Computed values

When CuIn (space group P4/mmm) is calculated with PBEsol, the volume per atom is 16.7 Å³ per atom. We ran SevenNet-l3i5 (machine-learned potential) on Fe9Se2S6 (space group I4/mmm) and found that its volume per atom is 14.5 Å³ per atom.